Calculated properties

Calculations on a mercury-for-cadmium substitution (Hg_Cd) (site 2 of 2) in Cd₃ZnS₄ (P4̄m2) (1 of 12 replaced) with r2SCAN meta-GGA yield an energy of substitution of 1.2 eV.

With HSE06 hybrid DFT, we obtain for an yttrium-for-scandium substitution (Y_Sc) in ScNi₄As₂ (P4₂/mnm) (1 of 4 replaced) (remark: doubtful: it includes the strain energy of another functional's geometry) an energy of substitution of -0.3 eV.

With PET-OMAD-S (machine-learned potential), we obtain for a zinc-for-aluminum substitution (Zn_Al) in Mg₂RhAl₄Ge₂ (C2/m) (1 of 16 replaced) an energy of substitution of 0.4 eV.

Calculations on a niobium-for-tantalum substitution (Nb_Ta) (site 1 of 3) in TiTaC₂ (P4mm) (1 of 12 replaced) with HSE06 hybrid DFT yield an energy of substitution of 0.2 eV.

With DFT-LDA, we obtain for Sb substituting for Mn (site 2 of 2) in MnBi2S4 (P-1) (1 in 4) (remark: not the ground state; doubtful: it includes the strain energy of another functional's geometry) an energy of substitution of 1.2 eV.

Calculations on a cadmium-for-niobium substitution (Cd_Nb) in Sr₂AlNbO₆ (Fm3̄m) (1 of 4 replaced) with r2SCAN meta-GGA yield an energy of substitution of 12.6 eV.

Calculations on a silicon-for-gallium substitution (Si_Ga) (next to 3 As and 1 P) in InGa₃PAs₃ (Pmm2) (1 of 12 replaced) with HSE06 hybrid DFT (remark: doubtful) yield an energy of substitution of 1.9 eV.

Calculations on Sr substituting for La in LaSbO4 (C2/c) (1 in 8) with DFT (PBEsol) yield an energy of substitution of 3.8 eV.

Calculations on an arsenic-for-silicon substitution (As_Si) (4-fold site) in Sr₂Cu₄ZnSi₃ (C222) (1 of 9 replaced) with OFR2 (remark: doubtful: it includes the strain energy of another functional's geometry) yield an energy of substitution of -0.6 eV.

Calculations on a tin-for-antimony substitution (Sn_Sb) (6-fold site) in CaV₃Sb₄ (Fmmm) (1 of 16 replaced) with r2SCAN+SOC (remark: doubtful: it includes the strain energy of another functional's geometry) yield an energy of substitution of -0.2 eV.

With MACE-MPA-0 (machine-learned potential), we obtain for an iridium-for-magnesium substitution (Ir_Mg) in ilmenite-type MgSiO₃ (1 of 14 replaced) an energy of substitution of 7.2 eV.

With r2SCAN+D3(BJ), we obtain for a selenium-for-bromine substitution (Se_Br) in WCl₃Br (C2/m) (1 of 6 replaced) (remark: doubtful: it includes the strain energy of another functional's geometry) an energy of substitution of 1.2 eV.